Computed values

bare Cu(111), surface Cu atom (bonded to 9 Cu, and to 2 Ge of the adsorbate; 0.2 Å above the adsorbate-free surface's top heavy atom) beside intact adsorbed Ge2H6, coverage 1.14 per nm² / PBEsol ΔSCF on r2SCAN+rVV10 geometries (remark: its lab check passed, but had no case like this; partly dissociated, with a bond stretched by over 18%; at best metastable, as a reacted form is lower) / core-level Cu 2p3/2 binding energy (from the Fermi level, calibrated to one measured line) 933.18 eV / core-level Cu 2p3/2 binding-energy shift (relative to the substrate's own line) 0.37 eV